| Compound | Case | Theory | Remark | Binding energy to the wall (positive if they attract) [eV] |
|---|---|---|---|---|
| Si in place of Hf paired with a vacancy of O at the 180° domain wall on (010) in polar orthorhombic (Pca21) HfO2 | with the tetragonal pattern kept and the polar layers in register, charge 0, defect at (0, 0, 0) and (0.25, -0.25, 0.25) of the non-polar parent's cell, 3-fold O site, one defect per 53 Å² of wall | PBEsol on r²SCAN+rVV10 geometries | not checked against measurements; the defect partly reverses its neighbours; the wall slides freely from some places | 0.796 |
| vacancy on the O sublattice at the 180° ferroelectric domain wall on (010) in polar orthorhombic (Pca2₁) HfO2 | with the tetragonal pattern kept and the polar layers in register, at +1% biaxial strain across the polar axis, charge +2, defect at (0.25, 0.75, 0.25) of the non-polar parent's cell, 3-fold O site, one defect per 53 Å² of wall | PBEsol on r²SCAN+rVV10 geometries | not checked against measurements; the wall slides freely from some places; the wall is held partway through a step, so it depends on the defects' spacing; uncorrected for its images' field, which can attract the wall | 0.516 |